Formula & Symmetry & Case & Functional & Remark & γ$_{surf}$ [J/m2] \\
\hline
(10-10)-oriented Mg$_{2}$Sc surface & P6$_{3}$/mmc & 8.3 Å film & PBEsol & - & 0.9 \\
(11-20)-oriented CdMg$_{2}$O$_{4}$Zn surface & P3m1 & 6.7 Å film & MACE-MPA-0 (machine-learned potential) & - & 1.0 \\
(11-20)-oriented AlAu$_{2}$Sn surface & P-6m2 & 8.2 Å film & PBEsol & - & 0.9 \\
Pb5S3Se2 & Imm2 & (100) surface, 6.4 Å film & PBE & - & 0.4 \\
GaAlN2 & R-3m & (11-20) surface, 7.4 Å film & MACE-MPA-0 (machine-learned potential) & - & 1.9 \\
tetragonal zircon BiVO4 & I41/amd & (110) surface, 5.2 Å film & PW91 & doubtful: it includes the strain energy of another functional's geometry & 0.5 \\
(100)-oriented AuCuSn$_{8}$ surface & C222 & 10.0 Å film & PBE & - & 0.5 \\
(10-10)-oriented InN$_{3}$Ti$_{2}$ surface & P-3m1 & 8.0 Å film & MACE-MPA-0 (machine-learned potential) & - & 1.2 \\